Computed values

| Formula | Theory | Remark | Result |
|---|---|---|---|
| C49-TiSi2 on ZnTe(110) | r2SCAN with HSE06 band edges | this method failed a lab check: a barrier's change between two contacts on one III–V crystal; this method failed a lab check: a barrier's change between two nitrides or other such compounds on Si or Ge | n-type SBH 1.17 eV; p-type SBH 0.789 eV |
| Fd-3m LaMg2(111) grown on R-3c LaAlO3(0001) | r2SCAN+rVV10 | this method failed a lab check: work of separation | separation work 1.41 J m-2 |
| AlOCl/WSTe heterobilayer | r2SCAN+rVV10 with HSE06 band edges | this method failed a lab check: barrier for holes | Ev(WSTe) - Ev(AlOCl) 4.34 eV |
| Fm-3m PbTe(100)/P4/nmm BaHfN2(001) interface | r2SCAN+rVV10 with HSE06 band edges | - | Ev(PbTe) - Ev(BaHfN2) -0.407 eV; Ec(PbTe) - Ec(BaHfN2) -2.16 eV |
| Mg(OH)2/BiITe heterobilayer | r2SCAN+rVV10 with HSE06 band edges | this method failed a lab check: barrier for holes | Ev(BiITe) - Ev(Mg(OH)2) -0.0827 eV |
| P-3m1 PdTe2(0001) grown on Pnma YScO3(110) | r2SCAN+rVV10 | this method failed a lab check: work of separation | separation work 0.483 J m-2 |
| R-3m RbTbS2(10-14) grown on Fd-3m Si(110), lattice match 2 | r2SCAN+rVV10 | - | separation work 0.819 J m-2; shortest nearest-neighbour distance across the interface 2.25 Å; interface dipole Δ -2.08 eV |
| AlAs0.875P0.125/Ge0.9375Sn0.0625 on Ge(110) | HSE06 with spin–orbit coupling | - | Ev(AlAs0.875P0.125) - Ev(Ge0.9375Sn0.0625) -1.46 eV; theoretical band gap Eg of AlAs0.875P0.125 1.99 eV; theoretical band gap Eg of Ge0.9375Sn0.0625 0.482 eV |